{"formula": "tetragonal ZrRh2Cu", "sg": "P4/mmm", "xc": "HISS", "near-Fermi-level density of states (DOS, window half-width ≈ 0.4 eV) [states/eV per atom]": 0.406}
{"formula": "monoclinic In2Ga2TeSe2S", "sg": "Pm", "xc": "HSE06+D3(BJ)", "calculated band-gap energy [eV]": 1.26}
{"formula": "trigonal Sr3Mg2Cu2As4", "sg": "P-3m1", "case": "point defect Sc_Mg, 1 out of 8", "xc": "r2SCAN+SOC", "remark": "doubtful: it includes the strain energy of another functional's geometry", "ΔE_sub [eV]": 0.00}
{"formula": "cubic Y2O3", "sg": "Ia-3", "case": "point defect Sn_Y (site 1 of 2), 1 out of 16", "xc": "DFT-r2SCAN", "cell parameter a [Å]": 10.61, "mean distance between the dopant and its 6 nearest neighbours [Å]": 2.269, "relative variation of the volume per atom [%]": -0.139}
{"formula": "Pt2Sn5", "case": "thin (10-11)-oriented layer, thickness ~8 Å, Pb replacing the outermost Sn atoms", "xc": "DFT-r2SCAN", "near-Fermi-level density of states (DOS, window half-width ≈ 0.2 eV) [states/eV per atom]": 0.369}
{"formula": "orthorhombic Y2Mn3FeGe4", "sg": "C222", "xc": "DFT-r2SCAN", "near-Fermi-level density of states (DOS, window half-width ≈ 0.4 eV) [states/eV per atom]": 0.572, "spin polarization P close to the Fermi level [%]": 3.95, "largest atomic spin magnetic moment [Bohr magnetons]": 2.750}
{"formula": "Ru11Rh3", "sg": "P3m1", "case": "Ag substituting for Ru (site 11 of 11), 3.03% Ag", "xc": "DFT-PBEsol", "near-Fermi-level density of states (DOS, window half-width ≈ 0.4 eV) [states/eV per atom]": 0.915}
{"formula": "1T-HfTe2", "case": "2D slab, 3-layer stack", "xc": "rev-vdW-DF2", "calculated band-gap energy [eV]": 0.00}
{"formula": "triclinic Al5NAs3Sb", "sg": "P1", "case": "point defect Si_Sb, 1 out of 4", "xc": "AM05", "calculated occupied-unoccupied gap [eV]": 0.000}
{"formula": "tetragonal Pt2Au(100) surface", "sg": "I4/mmm", "case": "7.0 Å thin film", "xc": "DFT-PBEsol", "avg. NN distance rNN [Å]": 2.660, "film thickness measured between the outermost atomic centers [Å]": 5.797, "smallest interatomic separation [Å]": 2.584}
{"formula": "trigonal HfTaSi2C4(11-20) surface", "sg": "P3m1", "case": "8.1 Å thin film", "xc": "r2SCAN+SOC", "remark": "doubtful: it includes the strain energy of another functional's geometry", "γ_surf [J/m2]": 1.74}
{"formula": "orthorhombic ZrIrSi(100) surface", "sg": "Pnma", "case": "9.8 Å thin film", "xc": "DFT-PBEsol", "γ_surf [J/m2]": 2.77}
{"formula": "Zr4AlAs", "sg": "P4/mcc", "case": "neutral As vacancy, 24-atom cell, from the pure elements", "xc": "PET-OMAD-S (machine-learned potential)", "E_form [eV]": 2.94}
{"formula": "triclinic CdZn2HgS3Se", "sg": "P1", "xc": "DFT-PBEsol", "hole effective mass (harmonic mean over directions) [m_e]": 0.252, "energy relative to the composition-weighted average of CdZn3S3Se and CdHg3S3Se in their Cm forms [meV atom⁻¹]": 10.44}
{"formula": "tetragonal Rb2NiH4(100) surface", "sg": "I4/mmm", "case": "8.8 Å thin film", "xc": "DFT-HSE06", "film thickness measured between the outermost atomic centers [Å]": 7.921, "smallest interatomic separation [Å]": 1.519}
{"formula": "tetragonal Cs4Ca4AsPSb2", "sg": "I4mm", "xc": "PET-OMat-S (machine-learned potential)", "polycrystalline transverse sound velocity [km s⁻¹]": 1.647, "θD from elastic constants [K]": 158.7}
{"formula": "NaCl-type KBr(001) surface", "case": "13.1 Å thin film", "xc": "WC", "γ_surf [J/m2]": 0.10}
{"formula": "tetragonal MgY2Te4", "sg": "I41/amd", "case": "point defect P_Te, 1 out of 16", "xc": "DFT-HSE06", "remark": "doubtful: it includes the strain energy of another functional's geometry", "ΔE_sub [eV]": 2.18}
{"formula": "orthorhombic YCoSn(100) surface", "sg": "Pnma", "case": "14.4 Å thin film", "xc": "DFT (LDA)", "workfunction [eV]": 4.52}
{"formula": "CsCl-type RhIn", "case": "point defect Pb_Rh, 1 out of 16", "xc": "PET-MAD-S 1.6 (machine-learned potential)", "ΔE_sub [eV]": 3.04}
{"formula": "monoclinic In5NP2As2(010) surface", "sg": "Cm", "case": "4.1 Å thin film", "xc": "DFT-PBEsol", "ionisation energy [eV]": 5.41}
{"formula": "L12 PtCu3", "case": "point defect Pb_Cu, 1 out of 24", "xc": "DFT-HSE06", "ΔE_sub [eV]": 0.03}
{"formula": "Si3GeC2", "sg": "Cmc21", "xc": "DFT-HSE06", "calculated band-gap energy [eV]": 1.86}
{"formula": "monoclinic Sc2In2Ga3N7", "sg": "Cm", "xc": "DFT-HSE06", "cell parameter a [Å]": 9.900, "b [Å]": 4.497, "c-axis lattice parameter [Å]": 6.949, "density [g/cc]": 6.798, "avg. NN distance rNN [Å]": 2.118, "β (conventional cell) [deg]": 98.29}